First-principles data

At the PBEsol level, linnaeite (Co3S4) shows a formation energy of -0.57 eV per atom. Measurements on it find a formation enthalpy of -0.53152 eV/atom (298 K). At the PBEsol level, Mo4GaSe8 (F-43m) (+2.4% biaxial strain in the (110) plane, other dimensions held) shows a magnetic moment of 0.07 Bohr magnetons per atom. At the r²SCAN level, beta-Hg (remark: doubtful: it relaxed to a cell whose proportions differ from the given one's by over 8%) shows a stiffness matrix element C13 of 16.24 GPa, a stiffness matrix element C33 of 20.15 GPa, a stiffness matrix element C44 of 4.63 GPa, a ν_VRH of 0.413, a polycrystalline longitudinal sound velocity of 1.339 km s⁻¹ and a S-wave velocity of the polycrystalline material of 0.517 km s⁻¹. Experiment gives Hg (solid, R-3m) a Poisson's ratio of 0.364 (83 K) and a longitudinal speed of sound of 1.7 km/s (solid, probably near melting point). At the PBE level, a sheet of MoSSe shows a computed E_g^dir of 1.571 eV.